DFT results

- hexagonal niobium molybdenum sulfide (NbMoS4) (space group P-6m2), N_S center (next to 3 Nb), sublattice concentration 1/16: PBE+D3(BJ) lattice parameter a 3.209 Å, c 11.99 Å, average bond length at the dopant site (3 nearest neighbors) 2.011 Å, volume change per atom -0.783 %